one H atom on free-standing monolayer h-BN with a single N vacancy, the relaxed defect's two sides differ, and one is called the upper | r2SCAN+rVV10 (remark: only between two bound sites, not for getting free; leaving the opening costs more) | zero-point correction to the barrier to pass through the sheet from where it lands (from above) 0.01 eV
one Cl atom on free-standing graphene with an O-substituted divacancy (4 rim atoms replaced) | r2SCAN+rVV10 (remark: bonds of the sheet break open; the atom probably desorbs more easily than it passes) | zero-point correction to the barrier to pass through the sheet from where it lands 0.01 eV